Formula	Symmetry	Case	Functional	Calculated E$_g$ [eV]
orthorhombic MgCd$_2$S$_2$Se	Imm2	-	PBEsol+D3(BJ)	1.62
VZnSe2	P-4m2	on the lattice of VMnSe2	HSE06+D3(BJ)	0.00